Computed values

| compound | space group | method | magnetic moment per atom [μB per atom] |
|---|---|---|---|
| CrPd<sub>2</sub>Ni<sub>3</sub>P<sub>3</sub> | Amm2, orthorhombic | HSEsol | 0.24 |